| crystal | space group | method | result |
|---|---|---|---|
| kesterite-type Cu₂ZnGeTe₄ | - | DFT-PBEsol | ΔH_f -0.14 eV atom⁻¹ |
| Li2BaCaP2 | P-3m1 | DFT-r2SCAN | calculated bandgap energy 1.06 eV |